DFT results

formula & symmetry & method & result \\
\hline
TaCo$_3$Ga$_2$ & P-3m1, #164 & r2SCAN+rVV10 & majority-minus-minority spin polarisation of the current 91 %; r.m.s. velocity on the Fermi surface 3.18 10⁵ m/s; minimum plasma frequency over all directions 2.02 eV; ρλ product 40.7 10⁻¹⁶ Ω m²; product of bulk resistivity and mean free path along the most favourable axis 39.7 10⁻¹⁶ Ω m²; worst-axis ρλ product 41.2 10⁻¹⁶ Ω m² \\
Li$_6$Cd$_3$Tl & P2$_1$/m, #11 & r2SCAN meta-GGA & majority-minus-minority spin polarisation of the current 0.00 %; minimum plasma frequency over all directions 4.31 eV; largest principal plasma frequency 5.68 eV; ρλ product 15.9 10⁻¹⁶ Ω m²; product of bulk resistivity and mean free path along the most favourable axis 12.8 10⁻¹⁶ Ω m²; worst-axis ρλ product 20.4 10⁻¹⁶ Ω m² \\
L12 Pt$_3$Ag & Pm-3m, #221 & r2SCAN meta-GGA & majority-minus-minority spin polarisation of the current 0.00 %; minimum plasma frequency over all directions 6.48 eV; largest principal plasma frequency 6.48 eV; ρλ product 7.1 10⁻¹⁶ Ω m²; product of bulk resistivity and mean free path along the most favourable axis 7.1 10⁻¹⁶ Ω m²; worst-axis ρλ product 7.1 10⁻¹⁶ Ω m² \\
C40 HfSn$_2$ & - & r2SCAN+rVV10 & majority-minus-minority spin polarisation of the current 0.00 %; r.m.s. velocity on the Fermi surface 7.08 10⁵ m/s; minimum plasma frequency over all directions 4.37 eV; ρλ product 16.2 10⁻¹⁶ Ω m²; product of bulk resistivity and mean free path along the most favourable axis 14.9 10⁻¹⁶ Ω m²; worst-axis ρλ product 19.7 10⁻¹⁶ Ω m² \\
cubic perovskite BaNbO3 & Pm-3m & r2SCAN+rVV10 & majority-minus-minority spin polarisation of the current 0.00 %; r.m.s. velocity on the Fermi surface 6.91 10⁵ m/s; minimum plasma frequency over all directions 4.73 eV; ρλ product 15.1 10⁻¹⁶ Ω m²; product of bulk resistivity and mean free path along the most favourable axis 15.1 10⁻¹⁶ Ω m²; worst-axis ρλ product 15.1 10⁻¹⁶ Ω m² \\
ordered ScSe$_{0.5}$S$_{0.5}$ & P4/mmm, #123 & r2SCAN meta-GGA & majority-minus-minority spin polarisation of the current 0.00 %; minimum plasma frequency over all directions 6.08 eV; largest principal plasma frequency 6.23 eV; ρλ product 9.4 10⁻¹⁶ Ω m²; product of bulk resistivity and mean free path along the most favourable axis 9.3 10⁻¹⁶ Ω m²; worst-axis ρλ product 9.5 10⁻¹⁶ Ω m² \\
Dy$_2$Rh$_{12}$As$_7$ & P-3, #147 & r2SCAN meta-GGA & majority-minus-minority spin polarisation of the current 0.00 %; minimum plasma frequency over all directions 1.87 eV; largest principal plasma frequency 2.77 eV; ρλ product 24.9 10⁻¹⁶ Ω m²; product of bulk resistivity and mean free path along the most favourable axis 16.7 10⁻¹⁶ Ω m²; worst-axis ρλ product 33.0 10⁻¹⁶ Ω m² \\
YPt$_2$In & P6$_3$/mmc, #194 & r2SCAN meta-GGA & majority-minus-minority spin polarisation of the current 0.00 %; minimum plasma frequency over all directions 4.29 eV; largest principal plasma frequency 5.05 eV; ρλ product 13.4 10⁻¹⁶ Ω m²; product of bulk resistivity and mean free path along the most favourable axis 12.2 10⁻¹⁶ Ω m²; worst-axis ρλ product 16.8 10⁻¹⁶ Ω m² \\
CaNiIn4 & Cmcm & r2SCAN meta-GGA & majority-minus-minority spin polarisation of the current 0.00 %; minimum plasma frequency over all directions 4.05 eV; largest principal plasma frequency 5.93 eV; ρλ product 16.5 10⁻¹⁶ Ω m²; product of bulk resistivity and mean free path along the most favourable axis 12.5 10⁻¹⁶ Ω m²; worst-axis ρλ product 22.8 10⁻¹⁶ Ω m² \\
beta-manganese monoboride & - & r2SCAN meta-GGA & majority-minus-minority spin polarisation of the current -25 %; minimum plasma frequency over all directions 2.76 eV; largest principal plasma frequency 2.77 eV; ρλ product 24.0 10⁻¹⁶ Ω m²; product of bulk resistivity and mean free path along the most favourable axis 23.3 10⁻¹⁶ Ω m²; worst-axis ρλ product 25.5 10⁻¹⁶ Ω m² \\
Sr3Ir & Pnma & r2SCAN meta-GGA & majority-minus-minority spin polarisation of the current 0.00 %; minimum plasma frequency over all directions 1.84 eV; largest principal plasma frequency 2.55 eV; ρλ product 39.6 10⁻¹⁶ Ω m²; product of bulk resistivity and mean free path along the most favourable axis 30.1 10⁻¹⁶ Ω m²; worst-axis ρλ product 50.9 10⁻¹⁶ Ω m² \\
rock-salt TiN & Fm-3m & r2SCAN meta-GGA & majority-minus-minority spin polarisation of the current 0.00 %; minimum plasma frequency over all directions 7.86 eV; largest principal plasma frequency 7.86 eV; ρλ product 6.0 10⁻¹⁶ Ω m²; product of bulk resistivity and mean free path along the most favourable axis 6.0 10⁻¹⁶ Ω m²; worst-axis ρλ product 6.0 10⁻¹⁶ Ω m² \\
Sc$_2$Ni$_2$In & P4/mbm, #127 & r2SCAN meta-GGA & majority-minus-minority spin polarisation of the current 0.00 %; minimum plasma frequency over all directions 2.64 eV; largest principal plasma frequency 4.42 eV; ρλ product 18.7 10⁻¹⁶ Ω m²; product of bulk resistivity and mean free path along the most favourable axis 12.0 10⁻¹⁶ Ω m²; worst-axis ρλ product 25.9 10⁻¹⁶ Ω m² \\
Pt$_2$In$_3$ & P-3m1, #164 & r2SCAN+rVV10 & majority-minus-minority spin polarisation of the current 0.00 %; r.m.s. velocity on the Fermi surface 10.49 10⁵ m/s; minimum plasma frequency over all directions 4.21 eV; ρλ product 18.4 10⁻¹⁶ Ω m²; product of bulk resistivity and mean free path along the most favourable axis 15.6 10⁻¹⁶ Ω m²; worst-axis ρλ product 28.7 10⁻¹⁶ Ω m² \\
OsAl3 & P63/mmc & r2SCAN meta-GGA & majority-minus-minority spin polarisation of the current 0.00 %; minimum plasma frequency over all directions 2.60 eV; largest principal plasma frequency 5.39 eV; ρλ product 16.7 10⁻¹⁶ Ω m²; product of bulk resistivity and mean free path along the most favourable axis 12.5 10⁻¹⁶ Ω m²; worst-axis ρλ product 51.2 10⁻¹⁶ Ω m² \\
anti-CdI2-type tantalum hemicarbide & - & r2SCAN meta-GGA & majority-minus-minority spin polarisation of the current 0.00 %; minimum plasma frequency over all directions 3.74 eV; largest principal plasma frequency 4.13 eV; ρλ product 22.0 10⁻¹⁶ Ω m²; product of bulk resistivity and mean free path along the most favourable axis 19.5 10⁻¹⁶ Ω m²; worst-axis ρλ product 23.6 10⁻¹⁶ Ω m² \\
Y2Ni3Rh & R-3m & r2SCAN meta-GGA & majority-minus-minority spin polarisation of the current 0.00 %; minimum plasma frequency over all directions 3.69 eV; largest principal plasma frequency 3.70 eV; ρλ product 11.2 10⁻¹⁶ Ω m²; product of bulk resistivity and mean free path along the most favourable axis 11.1 10⁻¹⁶ Ω m²; worst-axis ρλ product 11.4 10⁻¹⁶ Ω m² \\
1T-silicon ditelluride & - & r2SCAN+D4 & majority-minus-minority spin polarisation of the current 0.00 %; r.m.s. velocity on the Fermi surface 4.79 10⁵ m/s; plasma energy along the a direction 3.98 eV; Drude plasma frequency for E ∥ b 3.98 eV; unscreened plasma frequency along c 1.55 eV; minimum plasma frequency over all directions 1.55 eV \\
Y$_3$HfN$_4$ & Pm-3m, #221 & r2SCAN meta-GGA & majority-minus-minority spin polarisation of the current 0.00 %; minimum plasma frequency over all directions 4.69 eV; largest principal plasma frequency 4.69 eV; ρλ product 20.6 10⁻¹⁶ Ω m²; product of bulk resistivity and mean free path along the most favourable axis 20.6 10⁻¹⁶ Ω m²; worst-axis ρλ product 20.6 10⁻¹⁶ Ω m² \\
Sn$_4$SbTe$_5$ & I4/mmm, #139 & r2SCAN+rVV10 & majority-minus-minority spin polarisation of the current 0.00 %; r.m.s. velocity on the Fermi surface 8.03 10⁵ m/s; minimum plasma frequency over all directions 2.63 eV; ρλ product 33.7 10⁻¹⁶ Ω m²; product of bulk resistivity and mean free path along the most favourable axis 30.3 10⁻¹⁶ Ω m²; worst-axis ρλ product 43.6 10⁻¹⁶ Ω m² \\
Sc$_5$Se$_4$ & I4/m, #87 & r2SCAN meta-GGA & majority-minus-minority spin polarisation of the current 0.00 %; minimum plasma frequency over all directions 1.66 eV; largest principal plasma frequency 2.39 eV; ρλ product 33.2 10⁻¹⁶ Ω m²; product of bulk resistivity and mean free path along the most favourable axis 20.1 10⁻¹⁶ Ω m²; worst-axis ρλ product 49.5 10⁻¹⁶ Ω m² \\
ZrCuGe & Pnma, #62 & r2SCAN meta-GGA & majority-minus-minority spin polarisation of the current 0.00 %; minimum plasma frequency over all directions 2.70 eV; largest principal plasma frequency 3.77 eV; ρλ product 20.1 10⁻¹⁶ Ω m²; product of bulk resistivity and mean free path along the most favourable axis 14.2 10⁻¹⁶ Ω m²; worst-axis ρλ product 25.6 10⁻¹⁶ Ω m² \\
ZrRh$_2$Au & P4/mmm, #123 & r2SCAN meta-GGA & majority-minus-minority spin polarisation of the current -19 %; minimum plasma frequency over all directions 3.99 eV; largest principal plasma frequency 4.39 eV; ρλ product 12.2 10⁻¹⁶ Ω m²; product of bulk resistivity and mean free path along the most favourable axis 11.1 10⁻¹⁶ Ω m²; worst-axis ρλ product 15.5 10⁻¹⁶ Ω m² \\
TaVSi$_4$ & P2, #3 & r2SCAN meta-GGA & majority-minus-minority spin polarisation of the current 0.00 %; minimum plasma frequency over all directions 2.38 eV; largest principal plasma frequency 3.56 eV; ρλ product 23.0 10⁻¹⁶ Ω m²; product of bulk resistivity and mean free path along the most favourable axis 22.0 10⁻¹⁶ Ω m²; worst-axis ρλ product 24.0 10⁻¹⁶ Ω m² \\
niobium triselenide & P2$_1$/m, #11 & r2SCAN+rVV10 & majority-minus-minority spin polarisation of the current 0.00 %; r.m.s. velocity on the Fermi surface 3.92 10⁵ m/s; minimum plasma frequency over all directions 0.48 eV; ρλ product 64.4 10⁻¹⁶ Ω m²; product of bulk resistivity and mean free path along the most favourable axis 24.5 10⁻¹⁶ Ω m²; worst-axis ρλ product 731.1 10⁻¹⁶ Ω m² \\
CrSi2-type niobium digermanide & - & r2SCAN meta-GGA & majority-minus-minority spin polarisation of the current 0.00 %; minimum plasma frequency over all directions 3.29 eV; largest principal plasma frequency 3.71 eV; ρλ product 17.8 10⁻¹⁶ Ω m²; product of bulk resistivity and mean free path along the most favourable axis 17.6 10⁻¹⁶ Ω m²; worst-axis ρλ product 18.1 10⁻¹⁶ Ω m² \\
Hf$_3$NbN$_4$ & R-3m, #166 & r2SCAN meta-GGA & majority-minus-minority spin polarisation of the current 0.00 %; minimum plasma frequency over all directions 5.87 eV; largest principal plasma frequency 8.22 eV; ρλ product 8.0 10⁻¹⁶ Ω m²; product of bulk resistivity and mean free path along the most favourable axis 6.7 10⁻¹⁶ Ω m²; worst-axis ρλ product 12.9 10⁻¹⁶ Ω m² \\
ordered Hf$_{0.5}$Zr$_{1.5}$C & P-3m1, #164 & r2SCAN meta-GGA & majority-minus-minority spin polarisation of the current 0.00 %; minimum plasma frequency over all directions 2.03 eV; largest principal plasma frequency 3.10 eV; ρλ product 21.0 10⁻¹⁶ Ω m²; product of bulk resistivity and mean free path along the most favourable axis 18.2 10⁻¹⁶ Ω m²; worst-axis ρλ product 30.1 10⁻¹⁶ Ω m² \\
MoAl$_4$ & Cm, #8 & r2SCAN meta-GGA & majority-minus-minority spin polarisation of the current 0.00 %; minimum plasma frequency over all directions 1.17 eV; largest principal plasma frequency 2.77 eV; ρλ product 36.0 10⁻¹⁶ Ω m²; product of bulk resistivity and mean free path along the most favourable axis 22.3 10⁻¹⁶ Ω m²; worst-axis ρλ product 71.4 10⁻¹⁶ Ω m² \\
Pd5Te & C2/m & r2SCAN+rVV10 & majority-minus-minority spin polarisation of the current 0.00 %; r.m.s. velocity on the Fermi surface 3.90 10⁵ m/s; minimum plasma frequency over all directions 3.94 eV; ρλ product 11.8 10⁻¹⁶ Ω m²; product of bulk resistivity and mean free path along the most favourable axis 10.9 10⁻¹⁶ Ω m²; worst-axis ρλ product 13.5 10⁻¹⁶ Ω m² \\
Th5SiS4 & Immm & r2SCAN meta-GGA & majority-minus-minority spin polarisation of the current 0.00 %; minimum plasma frequency over all directions 4.18 eV; largest principal plasma frequency 4.62 eV; ρλ product 15.0 10⁻¹⁶ Ω m²; product of bulk resistivity and mean free path along the most favourable axis 13.5 10⁻¹⁶ Ω m²; worst-axis ρλ product 17.2 10⁻¹⁶ Ω m² \\
Sc2NiS & R-3m & r2SCAN meta-GGA & majority-minus-minority spin polarisation of the current 0.00 %; minimum plasma frequency over all directions 2.34 eV; largest principal plasma frequency 3.41 eV; ρλ product 17.0 10⁻¹⁶ Ω m²; product of bulk resistivity and mean free path along the most favourable axis 14.9 10⁻¹⁶ Ω m²; worst-axis ρλ product 24.1 10⁻¹⁶ Ω m² \\